amorphous phase of In-Ga-Zn-O with 3:1:1 cation stoichiometry, O atom (bonded to 2 Ga; to 2 In and 1 Ga without the defect; 3.73 Å from the defect) at interstitial H (charge -1; as a hydroxyl; nearest metals Zn at 2.4 Å, Zn at 2.7 Å, In at 2.7 Å, In at 2.9 Å and In at 2.9 Å)
functional: HSE06 on r2SCAN geometries
remark: such values missed their lab check; a learned potential made the glass; metals trap two of the electrons, and in HSE06 such forms are almost never as stable as charge +1; includes a lasting rearrangement of the glass
quadrupole coupling C_Q of ¹⁷O: -4.71 MHz

F⁻ attack on a Ti(OH)3-OTi(OH)3 cluster representing TiO2 with Ti–O bond rupture in aqueous medium, 6 further explicit waters, etchant at 1 mol/L, a path on which the metal first binds the new group
functional: LC-ωPBE-D3(BJ)/SMD//B3LYP-D4
remark: this method missed its lab check; the change with temperature is unreliable; the metal has fewer neighbors than in many solids, so may react far more easily than its film; the metal may hold too few waters; ωB97M-V's barriers on metals are below measured ones; forms with a further bridge, which can be much lower, were left out
log10 of the Eyring rate per bond in s⁻¹ (80 °C, 1 mol/L of etchant): 7.2